ωB97X-D3(BJ) run on gaseous MgHCl⁺, doublet, cation of: chlorohydridomagnesium finished: harmonic wave number ν̃ of vibration 1 of 4 in order of increasing energy = 68 cm^-1, harmonic wave number ν̃ of vibration 2 of 4 in order of increasing energy = 73 cm^-1, harmonic wave number ν̃ of vibration 3 of 4 in order of increasing energy = 554 cm^-1, harmonic wave number ν̃ of vibration 4 of 4 in order of increasing energy = 774 cm^-1
DFT (r2SCAN) run on Ag [Fm-3m], in shear on (110) along [1-10], other stresses relaxed finished: relative volume change at 1.4% shear strain = 0.0 %, relative volume change at 3.5% shear strain = 0.0 %, relative volume change at 7% shear strain = 0.1 %, relative volume change at 10.5% shear strain = 0.2 %, relative volume change at 12.2% shear strain = 0.3 %, relative volume change at 14% shear strain = 0.3 %
r2SCAN on HSE06 geometries run on α-quartz SiO2 [P3221], complex formed by a missing oxygen atom and silicon-site germanium, charge -1, spin 1/2, about C1 symmetry, nucleus: O with 1 Si at 1.58 Å and 1 Ge at 1.84 Å, 1.84 Å from the atom with the most spin (remark: a lower, rearranged state exists; in a test radical the isotropic part was over 25% off the all-electron value) finished: ¹⁷O A_iso = -26.5 MHz, anisotropic part b of the ¹⁷O hyperfine interaction (A∥ = a_iso + 2b) = -3.93 MHz
hybrid DFT (HSE06) run on Pca2₁ Hf0.5Zr0.5O2 with 18.8% Sn on the cation sites, stress-free, one quasi-random Hf13Zr13Sn6O64 cell, single domain, axis 1 the long one and 3 along the polarization as counted from fluorite (remark: not checked against measurements) finished: effective piezoelectric coefficient d33,f of a clamped film along c = -8.32 pm/V
r2SCAN ΔSCF run on cubic In2O3, indium-site phosphorus, charge +2, on the In site with 6 O at 2.13 to 2.23 Å, atom: O with 1 P at 1.59 Å and 3 In at 2.37 to 2.44 Å, 1.6 Å from the defect (remark: such values missed their lab check) finished: O 1s core-electron binding energy shift (ΔCEBE) relative to the pristine lattice = 2.30 eV, initial-state component of the oxygen 1s XPS chemical shift, referenced to the defect-free host = 1.64 eV, final-state relaxation contribution to the O 1s BE shift from the perfect-lattice value = 0.66 eV
RPBE//r2SCAN+rVV10 run on Al2O3(0001) (α phase, bare surface), reaction Al* + BBr3(g) → [1 B in Al's place]* + AlBr3(g) at a top Al atom (originally bonded to 3 O), 1.37 nm² cell (remark: not checked against measurements) finished: ΔE of the conversion reaction = -2.23 eV
optB88-vdW//rev-vdW-DF2 run on Al2Pt [Fm-3m], (100) facet, outer planes as cut: Pt/Al2/Pt/Al2 at depths of 0.0/1.5/3.0/4.4 Å (remark: not checked against measurements) finished: specific surface energy (at mid-range chemical potentials) = 1.98 J/m2
r2SCAN+rVV10//rev-vdW-DF2 run on decomposition of surface-bound PFO to surface-bound PO and fluorine adatom on Rh(111) (remark: the same calculation in rev-vdW-DF2 missed its lab check; the slab's lower magnetic state isn't used) finished: activation energy from the adsorbed reactant = 0.98 eV